{"formula": "Au4 Ga2 Na1", "sg": "P2₁/c, no. 14", "xc": "r2SCAN+rVV10", "density [g/cm³]": 12.53, "energy above the convex hull of competing phases [meV atom⁻¹]": -8, "cohesive energy per atom [eV per atom]": 3.48, "electronic DOS g(EF) [per eV per atom]": 0.20}
{"formula": "rhombohedral AgBiSe₂", "xc": "r2SCAN+rVV10", "density [g/cm³]": 8.08, "energy above the convex hull of competing phases [meV atom⁻¹]": -10, "cohesive energy per atom [eV per atom]": 3.11, "expt.": "AgBiSe2 (P-3m1): density = 7.95 g/cm³ (300 K, X-ray density)"}
{"formula": "Zr5Sn3S", "sg": "P63/mcm", "xc": "DFT-r2SCAN", "density [g/cm³]": 7.38, "energy above the convex hull of competing phases [meV atom⁻¹]": -69, "cohesive energy per atom [eV per atom]": 5.54, "electronic DOS g(EF) [per eV per atom]": 0.40}
{"formula": "Cl6 Ge2 Zn1", "sg": "P-31m, no. 162", "xc": "DFT-r2SCAN", "density [g/cm³]": 3.05, "energy above the convex hull of competing phases [meV atom⁻¹]": 94, "cohesive energy per atom [eV per atom]": 2.87}
{"formula": "Lu1 P1 Pt1", "sg": "F-43m, no. 216", "xc": "r2SCAN+rVV10", "density [g/cm³]": 11.87, "energy above the convex hull of competing phases [meV atom⁻¹]": 357, "cohesive energy per atom [eV per atom]": 5.82, "electronic DOS g(EF) [per eV per atom]": 0.03}
{"formula": "O50 P2 W15", "sg": "R-3, no. 148", "xc": "DFT-r2SCAN", "density [g/cm³]": 5.62, "energy above the convex hull of competing phases [meV atom⁻¹]": 44, "cohesive energy per atom [eV per atom]": 6.27}
{"formula": "BiScS3", "sg": "Pnma", "xc": "DFT-r2SCAN", "density [g/cm³]": 5.16, "energy above the convex hull of competing phases [meV atom⁻¹]": 26, "cohesive energy per atom [eV per atom]": 4.32}
{"formula": "MgTaOsGa", "sg": "F-43m", "xc": "DFT-r2SCAN", "density [g/cm³]": 12.55, "energy above the convex hull of competing phases [meV atom⁻¹]": 79, "cohesive energy per atom [eV per atom]": 5.39}
{"formula": "As1 Li1 Mg1 S4", "sg": "I-4, no. 82", "xc": "DFT-r2SCAN", "density [g/cm³]": 2.33, "energy above the convex hull of competing phases [meV atom⁻¹]": 48, "cohesive energy per atom [eV per atom]": 3.40}
{"formula": "Li1 Sb1 Sn1", "sg": "P4/nmm, no. 129", "xc": "DFT-r2SCAN", "density [g/cm³]": 5.64, "energy above the convex hull of competing phases [meV atom⁻¹]": 57, "cohesive energy per atom [eV per atom]": 2.72, "electronic DOS g(EF) [per eV per atom]": 0.03}
{"formula": "F3 N1", "sg": "P-3, no. 147", "xc": "rev-vdW-DF2", "density [g/cm³]": 1.93, "energy above the convex hull of competing phases [meV atom⁻¹]": -473}
{"formula": "Bi4 Cs7 Nb1", "sg": "Pmn2₁, no. 31", "xc": "DFT-r2SCAN", "density [g/cm³]": 5.09, "energy above the convex hull of competing phases [meV atom⁻¹]": 36, "cohesive energy per atom [eV per atom]": 2.15}
{"formula": "Ba7Ca2Mn5O20", "sg": "Amm2", "xc": "r2SCAN+U", "density [g/cm³]": 5.40, "energy above the convex hull of competing phases [meV atom⁻¹]": -8}
{"formula": "Pd2 S3", "sg": "Pmmn, no. 59", "xc": "r2SCAN+rVV10", "density [g/cm³]": 4.95, "energy above the convex hull of competing phases [meV atom⁻¹]": 121, "cohesive energy per atom [eV per atom]": 3.90}
{"formula": "Os8Al4Ge3Si6", "sg": "Cc", "xc": "DFT-PBEsol", "density [g/cm³]": 11.20, "energy above the convex hull of competing phases [meV atom⁻¹]": 14}
{"formula": "Be1 H2", "sg": "Ibam, no. 72", "xc": "DFT-r2SCAN", "density [g/cm³]": 0.57, "cohesive energy per atom [eV per atom]": 2.87, "expt.": "Be1 H2 (amorphous): density = 0.65 g/cm³ (298 K)"}